With r2SCAN+rVV10, we obtain for the etch step (*N)3SiF + HF(g) + HF(g) → (*N)2SiF2 + *NH + HF(g) (HF breaking the Si-N back bond, with a second HF as the proton's relay) on a-Si3N4 with 4.3 NH2/nm² and 4.3 NH/nm² (cleavage of the 1.78 Å bond of the Si initially coordinated by F at 1.60 Å and N at 1.73, 1.76 and 1.78 Å, cell area 1.16 nm²) (remark: one patch of a glass that a learned potential made; one site of one small amorphous model; the surface is metastable, as it has a lower form) a HOMO level of the slab before the etch step (E_vac = 0) of -4.91 eV and an E_LUMO (slab, before reaction, vs. vacuum) of -1.03 eV.
With r2SCAN+rVV10, we obtain for the etch step (*Ge)2(*GeH)Ge(OH) + H2O(g) + H2O(g) → (*Ge)2Ge(OH)2 + *GeH2 + H2O(g) (H2O breaking the Ge-Ge dimer bond, with a second H2O as the proton's relay) on (100) face of germanium in the 2×1 reconstruction, with each dimer passivated by one OH and one H and OH confined to one side of the row (the Ge whose 2.51 Å bond is severed, initially bonded to O (1.80 Å) and Ge (2.44, 2.45, 2.51 Å), simulation cell of 1.28 nm²) (remark: its k-points omit Γ, so the gap may be too wide) a HOMO level of the slab before the etch step (E_vac = 0) of -5.08 eV, an E_LUMO (slab, before reaction, vs. vacuum) of -3.68 eV, a highest occupied energy level of the slab relative to vacuum after the reaction step and removal of any gaseous product of -5.02 eV and a vacuum-aligned lowest unoccupied level of the product slab, free of gaseous products of -3.56 eV.
Calculations on the reaction O-GaEt(OH)* + H2O → O-Ga(OH)2* + C2H6 (co-reactant's ligand exchange; following O-H* + GaEt3 → O-GaEt2* + C2H6 and then O-GaEt2* + H2O → O-GaEt(OH)* + C2H6; the grafted Ga is bonded to one O and one OH of the surface) on α-cristobalite SiO2(101) at a hydroxyl coverage of 4.9 nm⁻² (one OH per silanol Si) (cell area 1.63 nm²) with r2SCAN+rVV10 yield an E_HOMO (slab, vs. vacuum, before reaction) of -6.84 eV, a pre-reaction slab LUMO (vs. vacuum) of -1.29 eV, a slab HOMO energy vs. vacuum after reaction (any gas-phase product removed) of -7.26 eV and a lowest unoccupied energy level of the product slab with respect to vacuum, without any gaseous by-product of -1.97 eV.
Calculations on the etch step (*Si)(*SiH)2Si(OH) + HF(g) → (*SiH)2SiF(OH) + *SiH (HF breaking the Si-Si back bond) on Si(110):H (1 H per top Si) (cell area 1.25 nm²) with r2SCAN+rVV10 (remark: its k-points omit Γ, so the gap may be too wide) yield a HOMO level of the slab before the etch step (E_vac = 0) of -5.38 eV and an E_LUMO (slab, before reaction, vs. vacuum) of -3.31 eV.
With r2SCAN+rVV10, we obtain for the etch step (*Ge)(*Si)(*SiH)GeH + HF(g) → (*Si)(*SiH)GeHF + *GeH (HF breaking the Ge-Ge back bond) on dimerized Si0.5Ge0.5(100)-(2×1) with all dimer atoms singly capped by hydrogen (Ge site, starting neighbours H 1.54 Å, Si 2.40 Å, Si 2.46 Å, Ge 2.44 Å, the 2.44 Å bond breaks, 1.22 nm² surface cell) (remark: its k-points omit Γ, so the gap may be too wide; one random arrangement of the alloy) a HOMO level of the slab before the etch step (E_vac = 0) of -5.06 eV and an E_LUMO (slab, before reaction, vs. vacuum) of -3.38 eV.
Calculations on the reaction O-H* + AlMe3 → O-AlMe2* + CH4 (first ligand exchange) on 4H-SiC(0001) with 1 ML OH (one per top Si) (cell area 0.98 nm²) with r2SCAN+rVV10 (remark: on the hexagonally stacked one of this polytype's two terraces) yield an E_HOMO (slab, vs. vacuum, before reaction) of -5.79 eV, a pre-reaction slab LUMO (vs. vacuum) of -3.01 eV and a transition-state shift in the cell's outward dipole with respect to the surface before the reaction step of -0.08 e Å.
Calculations on the etch step *PH2 + *PH → *P + PH3(g) (PH3 forming from PH2 and a neighbouring PH; once the site has reacted with 3 HCl) on clean GaP(110) surface (cell area 1.25 nm²) with r2SCAN+rVV10 (remark: its k-points omit Γ, so the gap may be too wide; the product's form varies between like surfaces) yield a highest occupied energy level of the slab relative to vacuum after the reaction step and removal of any gaseous product of -6.67 eV and a vacuum-aligned lowest unoccupied level of the product slab, free of gaseous products of -4.92 eV.
With r2SCAN+rVV10, we obtain for the etch step *NH + HCl(g) → Cl (held as an anion, near the surface but with no covalent bond to it) + *NH-H (HCl splitting its H-Cl bond) on AlN(10-10), with one OH on each top Al and one H on each top N (0.93 nm² cell) (remark: the surface is metastable, as it has a lower form) a HOMO level of the slab before the etch step (E_vac = 0) of -6.95 eV and an E_LUMO (slab, before reaction, vs. vacuum) of -1.85 eV.